DFT results

| Crystal | Symmetry | Case | Method | Surface energy per unit area [J/m²] |
|---|---|---|---|---|
| SrMg2O3 | Immm | (103) surface | r2SCAN+rVV10 | 1.44 |
| LaMn<sub>2</sub>Ge<sub>2</sub>H(103) surface | I4mm, #107 | - | DFT (r2SCAN) | 1.00 |
| Sc<sub>5</sub>Co<sub>8</sub>Sn<sub>3</sub>(110) surface | Pm-3m, #221 | - | DFT (r2SCAN) | 1.68 |
| LiCu<sub>3</sub>Ti<sub>2</sub>O<sub>6</sub>(13-1) surface | C2/m, #12 | - | DFT (r2SCAN) | 0.72 |